Computed values

| Formula | Symmetry | Case | Functional | Remark | Self-trapping energy EST [eV] |
|---|---|---|---|---|---|
| Cu2InBSe4 | I-4 | self-trapped electron | r2SCAN meta-GGA | no self-trapped carrier was found | 0.00 |